Simulation summary

bare Si(111), with adatoms and rest atoms (2×2)
functional: HSE06 ΔSCF on r2SCAN+rVV10 geometries
remark: the real surface's full reconstruction is left out
Si 2p3/2 core ionization energy at an interior site around 4 Å deep (from the vacuum level, calibrated to one experimental peak): 104.10 eV

a-SiO2 (4.1 OH/nm²), surface Si atom (bonded to 4 O, and to O of the adsorbate; 1.5 Å below the adsorbate-free surface's top heavy atom) beside intact adsorbed AlMe2(OiPr), coverage 0.69 per nm²
functional: HSE06 ΔSCF on r2SCAN+rVV10 geometries
remark: its lab check passed, but had no case like this; one small patch, and a learned potential made the glass; the surface is metastable, as it has a lower form; at best metastable, as a reacted form is lower
binding energy E_b of the silicon 2p3/2 level with respect to the vacuum level of the surface without adsorbates (calibrated to one measured line): 109.36 eV
Si 2p3/2 CLS relative to the substrate component: 0.45 eV